First-principles data

Ag [Fm-3m], Pb on Ag's site at the coherent twin boundary on (111), relative to its site in the bulk
functional: PBEsol on rescaled r²SCAN geometries (VASP)
remark: not checked against measurements
E_site at d = 0.0 Å from the fault center (hexagonal layer): -0.034 eV
site energy ΔE in a cubic (ABC) stacking environment, 2.4 Å from the central plane of the planar defect: -0.020 eV